Relaxed structures from a DFT study of these cases:
- W on Ga's site with added H near the interface of amorphous Al2O3 on amorphous InGaZnO4
- W on Ga's site near the interface of amorphous Al2O3 on amorphous InGaZnO4

They can include metastable forms and reference structures, such as a clean host or a free molecule. Learned potentials proposed many of the starting structures, and made any amorphous part.

A periodic cell (Al52Ga19HIn20O158WZn20), relaxed in r2SCAN:
271
Lattice="11 0 0 0 11 0 0 0 25.6374" pbc="T T T"
O 7.676 9.523 0.136
O 0.283 9.906 0.182
Ga 8.393 3.793 0.314
Zn 7.044 0.287 0.35
In 2.645 3.992 0.482
Zn 3.563 0.558 0.616
O 5.752 7.381 0.721
O 5.45 2.948 1.032
O 9.042 5.336 1.105
Ga 5.745 5.55 1.083
In 3.58 7.603 1.103
O 1.41 7.754 1.117
In 9.456 9.062 1.097
O 3.905 5.465 1.228
In 0.022 6.134 1.186
O 9.21 2.596 1.493
O 2.966 2.176 1.604
Zn 0.126 2.825 1.588
O 3.424 9.859 1.617
O 0.474 0.886 1.708
Zn 1.51 9.708 1.789
O 6.009 0.507 2.034
H 7.207 3.392 2.23
O 1.008 4.428 2.15
O 9.719 7.501 2.547
W 6.037 2.214 2.578
O 8.913 10.471 2.617
O 6.413 5.566 2.861
Zn 8.503 5.82 2.971
Ga 10.495 0.248 3.13
O 4.335 7.668 3.127
Ga 2.801 1.942 3.386
Zn 9.103 2.81 3.442
O 0.522 9.666 3.501
In 4.252 9.793 3.587
O 1.145 6.654 3.659
O 7.414 1.863 3.781
O 4.714 2.594 3.814
Ga 1.349 4.804 3.967
Ga 10.835 7.915 3.979
Zn 5.072 4.797 4.15
O 2.953 0.329 4.188
O 9.361 4.52 4.2
O 6.187 9.47 4.213
Zn 2.936 7.055 4.342
In 6.162 7.393 4.306
O 1.685 2.945 4.37
In 7.733 10.817 4.431
O 10.176 1.444 4.456
O 3.238 5.113 4.577
O 8.029 6.894 5.043
Zn 1.635 10.106 5.075
O 3.052 8.786 5.2
O 6.281 4.06 5.482
Zn 0.125 2.747 5.677
Ga 5.72 2.351 5.782
O 0.808 4.81 5.848
O 10.793 8.054 5.779
O 8.977 10.107 5.895
O 6.633 0.825 6.005
In 8.374 4.947 5.968
O 5.137 6.742 6.084
In 2.738 4.001 6.391
O 4.062 2.26 6.557
In 8.808 8.173 6.743
Zn 0.372 6.441 6.752
O 1.018 10.662 6.818
In 4.001 8.213 7.014
Zn 2.744 0.821 7.12
O 9.696 2.549 7.117
In 9.972 0.414 7.173
O 1.468 2.473 7.203
Zn 5.686 5.392 7.444
O 9.502 6.204 7.412
O 4.234 10.325 7.398
O 1.883 7.521 7.629
O 7.439 4.453 7.788
O 7.017 8.736 7.808
In 6.401 10.778 7.808
Ga 0.933 9.117 7.873
O 4.007 4.468 7.992
O 8.349 0.37 8.54
O 10.202 8.893 8.496
O 6.006 1.906 8.578
In 8.034 2.576 8.572
Ga 4.317 2.695 8.568
In 0.228 3.084 8.804
Zn 8.549 5.541 9.039
O 3.284 1.147 9.109
O 4.254 8.26 9.14
O 10.847 1.016 9.329
O 5.96 6.047 9.337
Ga 3.876 10.152 9.303
O 1.977 9.681 9.373
Zn 2.283 7.518 9.62
O 9.444 3.856 9.675
In 6.363 8.108 9.699
Zn 1.568 0.486 9.979
O 1.675 3.905 10.03
O 5.637 10.442 9.973
Ga 10.02 7.955 10.122
O 8.35 7.091 10.248
O 4.516 3.371 10.408
Ga 4.723 5.242 10.406
O 0.503 6.942 10.435
In 9.286 0.219 10.53
Zn 5.95 1.428 10.562
O 7.873 1.798 10.71
O 3.209 6.334 10.816
Ga 2.838 2.98 11.204
O 9.77 9.371 11.338
O 2.065 1.374 11.59
In 1.217 5.337 11.64
In 9.138 3.091 11.717
O 3.429 9.326 11.795
Zn 7.516 6.381 11.996
Ga 4.24 7.484 11.988
O 5.941 8.427 12.006
O 5.427 5.895 12.075
O 5.136 1.234 12.285
O 10.967 3.675 12.307
Zn 5.092 10.313 12.252
O 10.041 1.028 12.51
O 8.099 4.668 12.496
O 2.802 4.157 12.594
Ga 0.858 1.254 12.938
Ga 9.816 8.928 13.142
O 8.324 7.765 13.295
Ga 2.303 9.12 13.267
Zn 4.333 4.851 13.446
O 0.561 8.282 13.432
O 3.241 7.357 13.505
Ga 5.935 2.017 13.692
O 0.586 5.623 13.677
O 7.797 2.208 13.783
Ga 6.702 8.46 13.812
O 1.503 10.759 13.813
O 5.859 3.818 14.055
Al 0.045 4.007 14.104
Al 7.713 4.088 14.109
O 6.293 10.222 14.055
O 0.783 2.387 14.349
O 9.522 9.982 14.618
Al 0.65 7.01 14.671
In 9.309 1.092 14.772
O 9.406 3.841 14.873
O 7.435 5.602 15.082
O 3.108 9.269 15.071
O 5.714 7.626 15.238
O 4.107 5.71 15.334
Al 3.635 7.539 15.309
O 5.325 1.457 15.388
Al 1.92 10.476 15.544
O 10.217 7.279 15.647
Al 6.196 10.943 15.663
O 3.048 3.395 15.768
Al 5.796 5.728 15.847
O 1.975 6.801 15.769
O 0.669 4.261 16.024
Al 2.451 5.055 16.049
Al 8.65 6.521 16.032
Al 1.377 2.514 16.061
Al 9.828 9.02 16.131
O 7.834 0.336 16.221
O 2.229 1 16.276
O 8.164 8.265 16.342
O 0.498 9.698 16.33
Al 4.587 2.786 16.375
O 10.492 1.887 16.517
Al 9.767 3.588 16.679
O 5.708 4.136 16.79
O 5.534 9.771 16.787
Al 6.499 8.233 16.934
O 8.039 2.856 17.248
O 8.912 5.184 17.205
O 3.952 7.695 17.27
O 6.612 6.41 17.397
Al 7.244 4.379 17.63
O 2.746 10.21 17.728
Al 7.878 1.19 17.762
O 2.513 5.214 17.824
Al 4.189 9.337 17.829
O 4.276 1.975 17.898
O 1.525 2.595 18.028
Al 1.014 9.623 18.03
Al 2.633 1.081 18.11
Al 2.706 6.894 18.277
O 10.148 9.122 18.434
O 10.312 3.545 18.486
O 1.359 7.985 18.524
O 6.462 0.567 18.62
Al 10.86 1.805 18.6
Al 1.139 4.323 18.608
O 6.732 8.529 18.711
O 0.835 0.217 18.806
O 9.292 0.846 18.753
O 0.112 5.781 18.84
Al 9.449 5.09 19.181
Al 7.197 6.821 19.155
Al 10.691 7.471 19.223
O 7.462 4.789 19.342
O 8.939 6.881 19.318
Al 5.106 1.563 19.435
O 4.543 9.376 19.618
Al 9.469 10.311 19.598
Al 6.368 10.007 19.768
O 3.319 0.944 19.858
O 3.444 6.77 19.891
O 1.855 4.264 20.308
O 0.417 1.925 20.416
O 5.991 2.845 20.415
O 5.949 6.429 20.369
O 7.988 10.192 20.472
Al 0.948 0.207 20.684
Al 4.826 7.796 20.713
O 5.558 0.398 20.845
Al 6.152 4.663 20.79
O 2.07 9.772 20.822
O 9.766 4.748 20.907
Al 3.736 10.525 20.878
Al 2.929 5.507 21.003
O 0.113 7.505 20.952
O 10.435 10.341 21.035
Al 1.267 3.017 21.432
O 6.178 8.825 21.443
O 4.36 4.616 21.588
Al 1.667 8.184 21.745
Al 6.612 1.69 21.765
Al 0.046 5.818 21.77
O 3.609 8.179 22.008
O 1.806 6.284 22.122
Al 7.597 9.628 22.096
O 8.273 2.382 22.214
O 7.176 4.867 22.341
O 2.668 2.45 22.427
Al 8.888 4.25 22.372
O 0.967 0.469 22.502
O 0.413 3.985 22.606
O 3.832 10.921 22.68
Al 4.104 3.388 22.828
Al 10.591 10.231 22.835
O 6.981 0.118 22.955
O 5.593 2.442 23.037
O 9.775 5.963 23.049
O 9.048 9.07 22.963
O 0.759 8.852 23.242
Al 2.449 0.853 23.256
Al 4.149 7.865 23.636
Al 5.324 10.777 23.611
O 5.025 6.392 23.723
Al 8.735 1.785 23.828
Al 6.59 5.735 23.782
Al 9.287 7.47 23.766
O 9.97 0.538 24.146
O 9.327 3.58 24.189
O 7.594 7.151 24.219
O 5.387 9.102 24.178
Al 0.137 3.928 24.311
O 4.017 3.469 24.588
O 2.842 8.083 24.759
O 2.158 0.505 24.915
Al 5.631 2.582 24.884
Al 1.048 8.398 24.986
O 5.171 0.767 25.077
O 7.467 2.026 25.097
O 1.031 5.136 25.201
O 10.29 7.648 25.219
Al 6.605 8.286 25.166
O 0.589 2.536 25.274
O 6.701 4.646 25.261
Al 0.446 0.719 25.451

A periodic cell (Al52Ga19HIn20O158WZn20, charge +3, net moment 1 μB), relaxed in r2SCAN:
271
Lattice="11 0 0 0 11 0 0 0 25.6374" pbc="T T T"
O 0.342 10.035 0.13
Ga 8.438 3.7 0.165
O 7.725 9.691 0.231
In 2.675 3.862 0.522
Zn 3.683 0.211 0.611
O 5.785 7.425 0.82
Zn 8.063 0.63 0.872
Ga 5.91 5.584 1.022
O 5.808 2.893 1.086
In 3.573 7.55 1.123
O 1.371 7.714 1.116
In 9.496 9.007 1.053
O 9.168 5.088 1.202
In 0.076 6.022 1.221
O 4.032 5.309 1.329
O 9.05 2.361 1.464
Zn 10.99 2.611 1.49
O 3.288 9.655 1.716
Zn 1.385 9.738 1.802
O 3.401 2.074 1.862
O 1.055 4.146 2.105
O 0.759 0.951 2.317
O 5.26 0.176 2.378
W 5.41 1.934 2.53
O 9.528 7.48 2.52
O 8.909 10.61 2.484
O 6.422 5.396 2.86
Zn 8.535 5.707 3.011
O 4.243 7.382 3.19
Ga 2.258 1.588 3.293
O 7.101 1.74 3.264
Zn 4.426 5.044 3.273
Ga 10.441 0.175 3.379
Zn 8.845 2.7 3.44
O 0.872 6.468 3.492
O 0.373 9.536 3.515
In 4.186 9.638 3.665
O 4.749 2.846 3.968
Ga 1.132 4.638 3.959
Ga 10.633 7.794 3.964
O 9.467 4.338 4.169
O 2.868 0.2 4.311
Zn 2.633 6.987 4.29
O 6.133 9.231 4.258
In 7.571 10.711 4.327
O 1.569 2.824 4.433
H 6.582 4.116 4.426
In 6.144 7.154 4.407
O 3.008 5.076 4.504
O 9.879 1.365 4.634
O 8.074 6.696 5.045
Zn 1.524 9.917 5.112
O 2.944 8.626 5.184
O 6.743 3.815 5.336
Ga 5.638 2.335 5.656
Zn 0.068 2.743 5.72
O 10.759 7.963 5.744
O 8.906 9.998 5.735
O 6.565 0.798 5.834
O 0.744 4.796 5.883
In 8.643 4.802 6.077
O 5.091 6.657 6.155
In 2.72 3.949 6.325
O 4.064 2.245 6.545
In 8.792 8.115 6.748
Zn 0.403 6.442 6.831
O 0.903 10.646 6.777
In 9.858 0.457 6.945
Zn 2.712 0.803 7.041
In 3.939 8.149 7.011
O 9.615 2.687 7.075
O 1.443 2.454 7.207
O 4.182 10.278 7.298
O 9.535 6.173 7.487
Zn 5.675 5.429 7.554
O 1.83 7.574 7.654
In 6.374 10.759 7.697
O 7.392 4.465 7.772
O 7.007 8.708 7.773
O 3.993 4.444 7.909
Ga 0.877 9.178 7.945
O 8.34 0.394 8.378
O 5.991 1.87 8.521
Ga 4.315 2.692 8.546
O 10.144 8.865 8.479
In 7.988 2.582 8.584
In 0.205 3.093 8.814
O 3.296 1.115 9.044
Zn 8.477 5.519 9.092
O 4.217 8.258 9.11
O 10.848 1.014 9.213
Ga 3.865 10.159 9.232
O 5.947 6.064 9.404
O 1.959 9.716 9.381
O 9.407 3.834 9.68
Zn 2.273 7.538 9.652
In 6.332 8.148 9.707
O 5.671 10.393 9.818
Zn 1.567 0.549 9.937
O 1.659 3.916 10.015
Ga 9.99 7.919 10.108
O 8.311 7.095 10.241
In 9.329 0.201 10.413
O 4.501 3.386 10.368
O 0.487 6.931 10.412
Zn 5.971 1.3 10.511
Ga 4.723 5.245 10.486
O 7.878 1.73 10.638
O 3.209 6.348 10.831
Ga 2.839 3.002 11.192
O 9.743 9.367 11.269
O 2.087 1.388 11.56
In 1.192 5.331 11.642
In 9.115 3.018 11.742
O 3.421 9.339 11.794
Zn 7.521 6.379 12.021
Ga 4.237 7.496 12.011
O 5.925 8.455 11.984
O 5.426 5.909 12.127
O 5.171 1.217 12.24
O 10.068 1.01 12.342
O 10.96 3.648 12.304
Zn 5.011 10.318 12.393
O 8.113 4.656 12.473
O 2.806 4.17 12.582
Ga 0.842 1.259 12.882
Ga 9.809 8.966 13.08
O 8.322 7.798 13.259
Ga 2.276 9.122 13.255
O 0.537 8.287 13.392
Zn 4.326 4.839 13.487
O 3.217 7.37 13.507
Ga 5.975 2.007 13.65
O 7.846 2.202 13.71
O 0.552 5.615 13.657
Ga 6.705 8.472 13.806
O 1.488 10.771 13.778
O 5.879 3.801 14.037
Al 0.017 3.998 14.101
Al 7.718 4.106 14.1
O 6.272 10.229 14.064
O 0.65 2.312 14.36
O 9.523 10.042 14.542
Al 0.638 7.011 14.637
In 9.354 1.155 14.801
O 9.386 3.82 14.893
O 7.445 5.627 15.067
O 3.082 9.283 15.064
O 5.72 7.649 15.235
O 4.114 5.725 15.333
Al 3.617 7.553 15.309
O 5.352 1.477 15.351
Al 1.891 10.495 15.514
O 10.203 7.301 15.602
O 3.04 3.401 15.729
O 1.959 6.802 15.745
Al 6.214 10.969 15.672
Al 5.808 5.764 15.849
O 0.665 4.254 15.993
Al 2.444 5.063 16.038
Al 8.648 6.544 16.043
Al 9.815 9.048 16.023
Al 1.362 2.516 16.056
O 7.863 0.367 16.216
O 2.215 1.007 16.261
Al 4.605 2.815 16.326
O 8.171 8.31 16.318
O 0.46 9.733 16.32
O 10.501 1.905 16.581
Al 9.781 3.615 16.71
O 5.727 4.163 16.778
O 5.54 9.8 16.797
Al 6.512 8.266 16.931
O 8.941 5.212 17.217
O 8.061 2.885 17.276
O 3.953 7.711 17.264
O 6.654 6.441 17.39
Al 7.259 4.408 17.639
O 2.737 10.227 17.734
Al 7.922 1.216 17.765
O 4.287 1.98 17.839
O 2.513 5.227 17.811
Al 4.181 9.356 17.82
O 1.546 2.602 18.044
Al 0.994 9.633 18.019
Al 2.654 1.092 18.084
Al 2.718 6.903 18.279
O 10.347 3.565 18.526
O 1.386 8.008 18.534
O 10.193 9.138 18.513
O 6.492 0.601 18.61
Al 10.886 1.82 18.609
Al 1.177 4.332 18.643
O 6.76 8.556 18.709
O 0.846 0.225 18.84
O 9.312 0.88 18.799
O 0.156 5.789 18.927
Al 9.478 5.101 19.23
Al 7.235 6.851 19.156
Al 10.723 7.494 19.257
Al 5.111 1.602 19.371
O 7.478 4.825 19.356
O 8.973 6.893 19.357
O 4.567 9.41 19.62
Al 9.515 10.34 19.621
Al 6.41 10.047 19.732
O 3.372 0.965 19.839
O 3.463 6.79 19.895
O 1.953 4.258 20.312
O 5.929 2.932 20.358
O 5.973 6.48 20.375
O 0.512 1.91 20.52
O 8.026 10.168 20.474
Al 1.004 0.217 20.688
Al 4.832 7.828 20.705
O 5.623 0.456 20.834
Al 6.165 4.731 20.792
Al 3.823 10.576 20.879
O 9.787 4.719 20.956
Al 2.971 5.531 21.026
O 0.156 7.548 20.983
O 2.135 9.858 20.965
O 10.492 10.404 21.072
Al 1.373 3.052 21.459
O 6.152 8.864 21.476
Al 6.55 1.818 21.646
O 4.396 4.668 21.672
Al 0.064 5.829 21.786
Al 1.723 8.162 21.777
O 3.641 8.129 22.049
O 1.828 6.282 22.135
Al 7.618 9.568 22.065
O 8.213 2.359 22.16
Al 8.882 4.213 22.404
O 7.186 4.896 22.356
O 2.758 2.428 22.459
O 0.525 4.001 22.631
O 3.976 10.889 22.689
Al 10.553 10.066 22.792
O 0.981 0.422 22.881
Al 4.156 3.428 22.905
O 9.055 8.964 22.898
O 7.112 0.081 23.015
O 5.619 2.42 23.052
O 9.808 5.985 23.055
Al 2.641 0.837 23.282
O 0.778 8.791 23.27
Al 8.404 1.327 23.598
Al 4.204 7.846 23.675
Al 5.439 10.75 23.687
Al 6.637 5.78 23.802
Al 9.293 7.436 23.793
O 5.038 6.355 23.867
O 9.811 0.35 24.002
O 9.348 3.687 24.15
O 5.432 9.081 24.24
Al 0.131 3.868 24.297
O 7.613 7.201 24.338
O 4.105 3.413 24.693
Al 0.52 0.635 24.761
O 2.88 8.071 24.801
Al 5.691 2.43 24.907
O 2.336 0.632 24.976
O 7.529 1.965 25.035
Al 1.075 8.378 25.004
O 5.171 0.728 25.114
O 0.446 2.369 25.229
O 10.316 7.649 25.237
O 6.804 4.682 25.267
O 1.091 4.994 25.251
Al 6.667 8.402 25.296

A periodic cell (Al52Ga19HIn20O158WZn20, charge +2), relaxed in r2SCAN:
271
Lattice="11 0 0 0 11 0 0 0 25.6374" pbc="T T T"
O 7.674 9.51 0.165
O 0.273 9.902 0.215
Zn 7.028 0.273 0.317
Ga 8.396 3.777 0.313
In 2.656 3.986 0.476
Zn 3.562 0.545 0.595
O 5.758 7.398 0.762
O 5.46 2.915 1.039
O 9.055 5.315 1.127
Ga 5.755 5.565 1.087
In 3.583 7.59 1.102
O 1.415 7.748 1.141
In 9.452 9.05 1.101
In 0.023 6.128 1.167
O 3.918 5.449 1.268
O 9.2 2.586 1.519
O 2.98 2.168 1.605
Zn 0.117 2.83 1.582
O 3.43 9.856 1.633
O 0.485 0.891 1.729
Zn 1.516 9.712 1.787
O 6.029 0.477 2.045
O 0.996 4.428 2.173
H 7.195 3.392 2.269
W 6.035 2.185 2.58
O 9.722 7.491 2.563
O 8.929 10.437 2.662
O 6.418 5.589 2.887
Zn 8.516 5.8 2.967
Ga 10.502 0.247 3.135
O 4.344 7.665 3.143
Ga 2.793 1.926 3.376
Zn 9.092 2.802 3.453
O 0.538 9.667 3.514
In 4.264 9.787 3.581
O 1.16 6.652 3.702
O 7.411 1.844 3.799
O 4.72 2.575 3.823
Ga 1.367 4.799 3.971
Ga 10.85 7.92 3.973
Zn 5.071 4.766 4.121
O 2.972 0.322 4.189
O 9.327 4.509 4.233
O 6.185 9.463 4.248
In 6.154 7.384 4.3
O 1.706 2.935 4.387
Zn 2.95 7.047 4.354
In 7.736 10.813 4.438
O 10.181 1.438 4.468
O 3.252 5.101 4.584
O 8.002 6.902 5.07
Zn 1.654 10.106 5.072
O 3.064 8.784 5.202
O 6.265 4.054 5.489
Zn 0.124 2.735 5.682
Ga 5.715 2.336 5.774
O 10.77 8.044 5.773
O 0.816 4.79 5.855
O 8.971 10.107 5.911
O 6.64 0.821 6.017
In 8.341 4.954 5.977
O 5.135 6.745 6.085
In 2.742 3.953 6.371
O 4.067 2.226 6.559
Zn 0.363 6.432 6.724
In 8.807 8.17 6.753
O 1.016 10.643 6.808
In 4.007 8.213 7.012
Zn 2.751 0.801 7.143
O 9.705 2.518 7.128
In 9.982 0.393 7.192
O 1.466 2.445 7.207
O 9.492 6.195 7.403
O 4.234 10.312 7.395
Zn 5.67 5.383 7.451
O 1.882 7.514 7.605
O 7.438 4.442 7.791
O 7.022 8.719 7.81
In 6.408 10.765 7.808
Ga 0.937 9.103 7.87
O 4.003 4.444 7.957
O 8.358 0.354 8.541
O 10.204 8.889 8.48
O 6.016 1.898 8.583
In 8.039 2.564 8.582
Ga 4.328 2.686 8.576
In 0.234 3.056 8.817
Zn 8.556 5.527 9.049
O 3.305 1.122 9.113
O 4.253 8.243 9.122
O 10.872 0.975 9.292
O 5.949 6.044 9.328
Ga 3.888 10.131 9.314
O 1.982 9.666 9.357
Zn 2.282 7.493 9.602
O 9.45 3.838 9.668
In 6.357 8.103 9.711
O 5.68 10.404 9.915
Zn 1.588 0.464 9.994
O 1.67 3.914 10.01
Ga 10.016 7.956 10.119
O 8.346 7.092 10.225
O 4.504 3.381 10.393
Ga 4.729 5.244 10.428
O 0.492 6.93 10.392
In 9.311 0.224 10.526
Zn 5.974 1.371 10.556
O 7.886 1.788 10.69
O 3.211 6.339 10.808
Ga 2.83 2.998 11.2
O 9.757 9.371 11.318
O 2.064 1.391 11.574
In 1.2 5.345 11.642
In 9.133 3.067 11.749
O 3.438 9.348 11.77
Zn 7.524 6.395 12.016
Ga 4.246 7.49 11.986
O 5.947 8.432 11.981
O 5.431 5.903 12.075
O 5.156 1.226 12.265
O 10.972 3.671 12.299
Zn 5.061 10.313 12.348
O 10.059 1.022 12.434
O 8.107 4.676 12.474
O 2.8 4.179 12.579
Ga 0.857 1.259 12.927
Ga 9.819 8.958 13.143
O 8.326 7.793 13.269
Ga 2.299 9.126 13.254
O 0.554 8.292 13.403
Zn 4.328 4.851 13.464
O 3.234 7.375 13.486
Ga 5.954 2.02 13.676
O 7.824 2.21 13.739
O 0.544 5.641 13.652
Ga 6.711 8.464 13.825
O 1.511 10.767 13.792
O 5.873 3.819 14.019
Al 0.036 4.018 14.107
Al 7.714 4.11 14.098
O 6.276 10.225 14.052
O 0.738 2.372 14.345
O 9.523 10.011 14.615
Al 0.632 7.022 14.658
In 9.309 1.118 14.81
O 9.392 3.842 14.87
O 3.116 9.285 15.046
O 7.431 5.631 15.056
O 5.707 7.642 15.227
O 4.109 5.724 15.317
Al 3.629 7.552 15.303
O 5.325 1.471 15.364
Al 1.928 10.489 15.534
O 10.205 7.3 15.639
O 3.045 3.409 15.745
O 1.97 6.809 15.736
Al 6.183 10.955 15.667
Al 5.797 5.752 15.844
O 0.668 4.271 15.987
Al 2.445 5.068 16.04
Al 8.639 6.54 16.035
Al 1.373 2.525 16.053
Al 9.826 9.04 16.147
O 7.821 0.353 16.219
O 2.231 1.016 16.26
O 8.151 8.29 16.32
O 0.505 9.71 16.31
Al 4.584 2.799 16.362
O 10.486 1.901 16.523
Al 9.755 3.6 16.684
O 5.711 4.15 16.765
O 5.525 9.781 16.786
Al 6.497 8.251 16.939
O 8.033 2.864 17.249
O 8.904 5.194 17.196
O 3.94 7.704 17.262
O 6.615 6.427 17.387
Al 7.237 4.386 17.63
O 2.747 10.224 17.71
Al 7.87 1.2 17.77
O 2.502 5.226 17.812
Al 4.183 9.343 17.832
O 4.279 1.99 17.886
O 1.522 2.607 18.017
Al 1.016 9.635 18.012
Al 2.635 1.095 18.099
Al 2.702 6.903 18.281
O 10.137 9.132 18.398
O 10.311 3.558 18.484
O 1.356 8 18.52
O 6.454 0.575 18.623
Al 10.858 1.814 18.601
Al 1.141 4.331 18.617
O 6.725 8.539 18.713
O 0.833 0.222 18.8
O 9.288 0.854 18.751
O 0.115 5.791 18.847
Al 9.448 5.103 19.179
Al 7.195 6.831 19.157
Al 10.691 7.483 19.216
O 7.455 4.805 19.34
O 8.938 6.895 19.308
Al 5.102 1.579 19.431
O 4.539 9.385 19.622
Al 9.466 10.313 19.585
O 3.322 0.958 19.848
Al 6.364 10.02 19.77
O 3.44 6.776 19.894
O 1.861 4.265 20.313
O 0.418 1.927 20.413
O 5.987 2.86 20.419
O 5.95 6.443 20.38
O 7.988 10.193 20.469
Al 0.943 0.207 20.678
Al 4.822 7.807 20.716
Al 6.152 4.676 20.797
O 2.075 9.781 20.832
O 5.558 0.412 20.852
O 9.757 4.766 20.908
Al 3.735 10.544 20.871
Al 2.927 5.515 21.011
O 0.11 7.52 20.95
O 10.433 10.333 21.024
Al 1.266 3.018 21.432
O 6.166 8.841 21.46
O 4.361 4.634 21.611
Al 1.667 8.186 21.744
Al 6.613 1.702 21.759
Al 0.037 5.831 21.762
O 3.605 8.159 22.022
O 1.794 6.284 22.127
Al 7.602 9.632 22.093
O 8.276 2.39 22.219
O 2.663 2.451 22.442
Al 8.894 4.251 22.373
O 7.177 4.869 22.357
O 0.952 0.471 22.503
O 0.392 3.971 22.605
O 3.827 10.919 22.68
Al 4.102 3.387 22.83
Al 10.589 10.226 22.825
O 6.995 0.124 22.966
O 5.593 2.44 23.041
O 9.048 9.071 22.971
O 9.783 5.962 23.064
Al 2.439 0.845 23.252
O 0.757 8.854 23.255
Al 4.149 7.864 23.647
Al 5.328 10.77 23.591
Al 8.729 1.775 23.825
Al 6.596 5.734 23.797
O 5.032 6.399 23.797
Al 9.29 7.47 23.77
O 9.969 0.534 24.165
O 9.328 3.574 24.212
O 7.603 7.146 24.244
O 5.384 9.105 24.193
Al 0.139 3.92 24.309
O 4.026 3.464 24.599
O 2.842 8.085 24.78
O 2.147 0.487 24.916
Al 5.631 2.565 24.878
Al 1.049 8.402 24.992
O 5.173 0.753 25.075
O 7.466 2.026 25.106
O 1.043 5.122 25.211
O 10.292 7.643 25.236
Al 6.599 8.279 25.172
O 0.596 2.535 25.291
O 6.711 4.655 25.298
Al 0.437 0.717 25.449
